Calculated properties

rock-salt InP [Fm-3m], -0.75% uniaxial strain along [111] by r2SCAN-L → density of states within about 0.2 eV of the Fermi level 0.537 states/eV per atom, mean Fermi velocity 6.579 10⁵ m/s, energy relative to the unstrained cell 0.369 meV/atom, uniaxial stress, positive in tension -0.694 GPa
intermetallic TiPtAu2 [Cmcm, no. 63] by AM05 → density of states within about 0.2 eV of the Fermi level 0.771 states/eV per atom
GePb2Sn [P3m1, no. 156], under biaxial strain of -2.4% in the (0001) plane by HSE03 → density of states within about 0.2 eV of the Fermi level 0.132 states/eV per atom, energy relative to the unstrained cell 10.86 meV/atom, mean in-plane stress, positive in tension -2.145 GPa
Sn5Si [P-62m] by rev-vdW-DF2 (remark: doubtful) → density of states within about 0.2 eV of the Fermi level 0.524 states/eV per atom
In4N3Sb [P3m1], on the lattice of In4N3As by LDA → density of states within about 0.2 eV of the Fermi level 0.240 states/eV per atom
titanium gold nitride (Ti3AuN) [Pm-3m, no. 221] by HSE06 (remark: doubtful: the cells may be in different spin or electronic states, so their differences needn't come from the stated change) → density of states within about 0.2 eV of the Fermi level 0.588 states/eV per atom, spin polarisation near the Fermi level 45.47 %, largest spin moment on one atom 0.127 μB
Ca2NiP [Amm2] by r²SCAN → density of states within about 0.2 eV of the Fermi level 0.633 states/eV per atom, mean Fermi velocity 2.631 10⁵ m/s, Drude plasma energy (mean over directions) 2.635 eV, resistivity times mean free path, ρλ (mean over directions) 23.85 10⁻¹⁶ Ω m²
Ir5Ni [P4/mmm] by vdW-DF → density of states within about 0.2 eV of the Fermi level 1.196 states/eV per atom
titanium telluride (Ti3Te4) [R-3m, no. 166] by r²SCAN → density of states within about 0.2 eV of the Fermi level 0.675 states/eV per atom, spin polarisation near the Fermi level 84.83 %, largest spin moment on one atom 1.439 μB
Sc2SiTe [R-3m, no. 166] by WC → density of states within about 0.2 eV of the Fermi level 0.209 states/eV per atom, mean Fermi velocity 5.576 10⁵ m/s
hafnium niobium nitride (Hf2Nb2N3) [Imm2, no. 44], in the unit cell of Hf2W2N3 by GGA-PBEsol → density of states within about 0.2 eV of the Fermi level 0.382 states/eV per atom
intermetallic Sr2Au3Sn [R-3m, no. 166] by vdW-DF2 → density of states within about 0.2 eV of the Fermi level 0.456 states/eV per atom
lanthanum scandium aluminum nitride (LaSc2AlN4) [Pmmm, no. 47], in the unit cell of YSc2AlN4 by LDA → density of states within about 0.2 eV of the Fermi level 0.164 states/eV per atom
intermetallic TiZrMoIr [F-43m, no. 216], in the unit cell of TiTaMoIr by GGA-PBEsol → density of states within about 0.2 eV of the Fermi level 0.793 states/eV per atom, mean Fermi velocity 3.771 10⁵ m/s, Drude plasma energy (mean over directions) 5.327 eV, resistivity times mean free path, ρλ (mean over directions) 7.597 10⁻¹⁶ Ω m²
intermetallic Ca2PdNiZn [Imm2, no. 44], under biaxial strain of +3% in the (001) plane by GGA-PBEsol → density of states within about 0.2 eV of the Fermi level 0.490 states/eV per atom, energy relative to the unstrained cell 10.76 meV/atom, mean in-plane stress, positive in tension 2.899 GPa
CaRh4P3 [P4/mmm] by SOGGA → density of states within about 0.2 eV of the Fermi level 0.337 states/eV per atom
MgRh5 [P-62m], -1% biaxial strain in the (0001) plane by HSE06 → density of states within about 0.2 eV of the Fermi level 0.590 states/eV per atom, energy relative to the unstrained cell 3.994 meV/atom, mean in-plane stress, positive in tension -4.688 GPa
Ti4Mo3Rh [Pmmm] by BEEF-vdW → density of states within about 0.2 eV of the Fermi level 1.202 states/eV per atom
PtAgCu3 [R3m], on the lattice of NiAgCu3 by r²SCAN → density of states within about 0.2 eV of the Fermi level 0.297 states/eV per atom
Ga2At3 [I41/amd], +0.75% biaxial strain in the (110) plane by r²SCAN (remark: doubtful) → density of states within about 0.2 eV of the Fermi level 0.135 states/eV per atom
PtPd2 [Cmcm] by GGA-PBEsol → density of states within about 0.2 eV of the Fermi level 1.908 states/eV per atom
Zr3S2Se4 [P3m1], on the lattice of Ti3S2Se4 by rVV10 → density of states within about 0.2 eV of the Fermi level 0.180 states/eV per atom
CN3RuW3 [P-6m2, no. 187] by HSE12 → density of states within about 0.2 eV of the Fermi level 0.234 states/eV per atom
intermetallic LaScNi2 [Amm2, no. 38] by r²SCAN → density of states within about 0.2 eV of the Fermi level 0.692 states/eV per atom, mean Fermi velocity 3.500 10⁵ m/s, Drude plasma energy (mean over directions) 3.683 eV, resistivity times mean free path, ρλ (mean over directions) 14.98 10⁻¹⁶ Ω m²